Computed values

hexagonal tricobalt nitride, S_N, sublattice concentration 1/6
functional: DFT (r2SCAN)
substitution energy E_sub: 0.6 eV

VHfTaC3 in I4mm, (110) surface, 6.6 Å film
functional: DFT (r2SCAN)
DOS within ~0.2 eV of EF: 0.350 states/eV per atom

Ga₅InP₆ in No. 25, Cd_Ga (site 3 of 3), sublattice concentration 1/10
functional: DFT (PBEsol)
a-axis lattice constant: 3.912 Å
lattice parameter b: 11.82 Å
lattice parameter c: 5.508 Å
⟨d⟩ from the doped site to its 4 NNs: 2.492 Å
relative change in volume per atom: 1.686 %

CaSrBa₂S₄ in No. 65
functional: WC
remark: doubtful
harmonic average of the effective mass of holes over crystal directions: 0.528 mₑ

AgCuNa₄Cs₂O₄ in No. 65
functional: MACE-MPA-0+D3(BJ) (machine-learned potential)
B0: 37 GPa

Ti3Nb3Ge4 in C2
functional: r2SCAN+SOC
DOS within ~0.4 eV of EF: 0.404 states/eV per atom

thortveitite (Sc2Si2O7) in C2/m, C substituting for Si, 1 in 6
functional: hybrid DFT (HSE06)
a-axis lattice constant: 6.461 Å
lattice parameter b: 8.457 Å
lattice parameter c: 4.600 Å
⟨d⟩ from the doped site to its 4 NNs: 1.402 Å
relative change in volume per atom: -2.958 %

In3Se2S2 in C2/m, (001) surface, 19.9 Å film
functional: DFT (r2SCAN)
average distance from each atom to its closest neighbor: 2.672 Å
slab thickness between the outermost nuclei: 18.51 Å
shortest nearest-neighbor distance: 2.588 Å

CrSbSe in No. 198, (001) slab, thickness t = 9.4 Å
functional: DFT (r2SCAN)
average distance from each atom to its closest neighbor: 2.560 Å
slab thickness between the outermost nuclei: 8.003 Å
shortest nearest-neighbor distance: 2.482 Å

WV₈ in No. 139, (101) slab, thickness t = 5.7 Å
functional: r2SCAN+D3(BJ)
E_vac − EF: 3.9 eV

Ge₃Se₂Te in No. 11, (010) slab, thickness t = 6.1 Å
functional: hybrid DFT (HSE06)
valence band maximum below the vacuum level: 4.9 eV

D88 Zr₅Si₃
functional: DFT (r2SCAN)
a-axis lattice constant: 7.992 Å
lattice parameter c: 5.578 Å
observed: a = 7.87, c = 5.54 Å (Mn5Si3 type)